First-principles data

## La4Ge2As (I-42d), Bi substituting for As, 1 in 4
DFT (r2SCAN) results
near-Fermi-level density of states (DOS, window half-width ≈ 0.4 eV): 0.711 states/eV per atom

## KOsOBr4, Ba substituting for K in a sheet, 1 in 4
DFT (r2SCAN) results
work function φ: 6.46 eV

## YTiNO$_2$ (No. 24), Vac$_{Ti}^{×}$ center, 40-atom cell
r2SCAN+rVV10 results
total spin moment m$_s$ of the cell: 2 μ_B
largest local magnetic moment (spin contribution): 0.351 μ_B

## Sc$_2$C (No. 164)
vdW-DF2 results
near-Fermi-level density of states (DOS, window half-width ≈ 0.4 eV): 0.896 states/eV per atom

## Hf$_2$Zn (No. 139), Ta$_{Hf}$ center, 1 in 18
r2SCAN+SOC results
remark: doubtful: it includes the strain energy of another functional's geometry
substitution energy: 0.65 eV

## CaPdRhGe$_2$ (No. 119), Ca$_{i}^{×}$ center, 25-atom cell, from the pure elements
PET-OMat-S (machine-learned potential) results
energy of formation: 3.55 eV

## NbCoP (No. 189), (10$\bar{1}$0) slab, 15.6 Å film
DFT (r2SCAN) results
near-Fermi-level density of states (DOS, window half-width ≈ 0.2 eV): 0.966 states/eV per atom

## MoAu$_2$ (No. 63)
DFT (r2SCAN) results
average volume per atom: 16.7 Å3/atom

## AgCuInGaSe$_4$ (No. 82), Tl$_{In}$ center, 1 in 4
PET-OMAD-S (machine-learned potential) results
substitution energy: 0.82 eV

## Ba$_4$Ta$_2$O$_9$ (No. 176)
BEEF-vdW results
calculated largest gap near E$_F$: 4.130 eV
calculated HOMO-LUMO energy gap ΔE$_{HL}$: 4.130 eV

## Sc$_5$Ir$_4$Pd (No. 123), (110) slab, 8.9 Å film
DFT (LDA) results
work function φ: 3.75 eV

## YWN$_3$ (No. 63)
TM results
calculated largest gap near E$_F$: 1.244 eV
calculated HOMO-LUMO energy gap ΔE$_{HL}$: 1.244 eV

## V$_4$Mo$_5$ (No. 12), (110) slab, 11.2 Å film
DFT (r2SCAN) results
mean distance to the closest neighbouring atom: 2.535 Å
slab thickness between the outermost nuclei: 9.707 Å
shortest nearest-neighbor distance: 2.423 Å

## Mn2Co4Ga2C, (101) film, about 8 Å thick (on the ordered crystal's own axes), with Rh for the outermost Co
DFT (PBEsol) results
mean distance to the closest neighbouring atom: 2.060 Å
vertical height h between the lowest and highest atoms: 7.364 Å
separation between a replacement atom and the closest atom in the rest of the thin film: 2.020 Å

## Sc$_2$InS (No. 166), (11$\bar{2}$0) slab, 7.1 Å film
DFT (LDA) results
work function φ: 3.44 eV

## Mn$_3$Pt$_2$Ni$_5$ (No. 47), (110) slab, 8.4 Å film
DFT (PBEsol) results
magnetic moment per atom: 1.38 μB per atom

## TaMoN (No. 129), Mn$_{Ta}$ center, 1 in 8
hybrid DFT (HSE06) results
near-Fermi-level density of states (DOS, window half-width ≈ 0.4 eV): 0.204 states/eV per atom
near-E$_F$ spin polarization: 8.24 %
total spin moment m$_s$ of the cell: 4.581 μ_B
largest local magnetic moment (spin contribution): 4.216 μ_B

## PbGe$_2$Br$_6$ (No. 166)
GW (G₀W₀@PBEsol) results
calculated largest gap near E$_F$: 2.986 eV
calculated HOMO-LUMO energy gap ΔE$_{HL}$: 2.986 eV

## ZrTi$_2$V$_2$N$_5$ (No. 139)
r2SCAN+SOC results
remark: doubtful: it includes the strain energy of another functional's geometry
formation enthalpy: -1.57 eV atom⁻¹

## Sn3Si5Ge8 (Pm), B substituting for Si (site 3 of 5), 1 in 10
hybrid DFT (HSE06) results
calculated largest gap near E$_F$: 0.324 eV
calculated HOMO-LUMO energy gap ΔE$_{HL}$: 0.000 eV

## RuAl$_6$Si$_2$ (No. 189), (10$\bar{1}$0) slab, 17.5 Å film
r2SCAN+SOC results
surface energy per unit area: 0.81 J m⁻²

## TaPtSe$_3$Te (No. 8)
r2SCAN+rVV10 results
remark: doubtful: it includes the strain energy of another functional's geometry
formation enthalpy: -0.53 eV atom⁻¹

## CdCoO2 (P4/mmm)
MVS results
near-Fermi-level density of states (DOS, window half-width ≈ 0.4 eV): 0.570 states/eV per atom
near-E$_F$ spin polarization: -97.18 %
largest local magnetic moment (spin contribution): 2.746 μ_B

## PdNiZn$_5$ (No. 123), Vac$_{Ni}^{×}$ center, 28-atom cell, from the pure elements
r2SCAN+rVV10 results
energy of formation: 0.85 eV